Computed values

At the MS-B86bl level, Cu substituting for Sn in D019 Ti3Sn (P63/mmc) (1 in 6) (remark: doubtful: it includes the strain energy of another functional's geometry) shows a ΔE_sub of 1.57 eV.